{"formula": "rhombohedral ordered Sr0.8Ca0.2", "sg": "R-3m", "xc": "r2SCAN", "B_0 [GPa]": 13}
{"formula": "tetragonal MgPt9Al2", "sg": "P4/mmm", "xc": "r2SCAN", "B_0 [GPa]": 232}
{"formula": "DyAlO3 perovskite", "xc": "r2SCAN", "B_0 [GPa]": 213}
{"formula": "trigonal Mn3Si2Te6", "sg": "P-31c", "xc": "r²SCAN+rVV10", "B_0 [GPa]": 39}
{"formula": "γ′-V2O5", "sg": "Pnma", "xc": "r2SCAN", "B_0 [GPa]": 30, "measured": "V2O5 (Pmmn): bulk modulus = 50 GPa"}
{"formula": "tetragonal LaRh2GeBi", "sg": "P4/nmm", "xc": "r2SCAN", "B_0 [GPa]": 118}
{"formula": "monoclinic Ag2BiSbTe4", "sg": "P2/m", "xc": "r²SCAN+rVV10", "B_0 [GPa]": 56}
{"formula": "trigonal ordered W0.75Mo0.25Te0.5Se1.5", "sg": "P3m1", "xc": "r²SCAN+rVV10", "B_0 [GPa]": 49}